First-principles data

compound & symmetry & case & functional & remark & calculated band gap [eV] & expt. \\
\hline
SnSeTe & No. 11 & - & HSE03 & - & 0.00 & - \\
Cu$_5$Ag$_3$ & No. 8 & - & HISS & - & 0.00 & - \\
Au2TeBr6 & R-3 & - & HSE06+D3(BJ) & - & 2.21 & - \\
TiCaN$_2$ & No. 141 & - & HSE12s & doubtful & 0.52 & - \\
matlockite-type BiOBr & - & ε$_{biax}$ = -1.5% in the (001) plane & GW (G₀W₀@PBE) & - & 3.36 & unstrained BiOBr (P4/nmm): band gap = 2.7 eV \\
WAlSe4 & Cmmm & - & r2SCAN & - & 0.00 & - \\
CsKNaP & P-3m1 & - & HSE06 & - & 1.11 & - \\
SnHgSTe & No. 160 & - & HSE06 & - & 0.00 & - \\
C15 ZrFe2 & Fd-3m & - & r2SCAN & - & 0.00 & - \\
NbFeBiSrO$_6$ & No. 146 & (0001)-plane biaxial strain: -2.25%, cell clamped out of plane & HSE06 & - & 2.14 & - \\
Co$_8$Fe & No. 139 & +2% uniaxial strain parallel to [110] & HSE06 & - & 0.00 & - \\
Ti$_2$Pb$_2$O$_5$ & No. 123 & - & HSE12s & - & 0.00 & - \\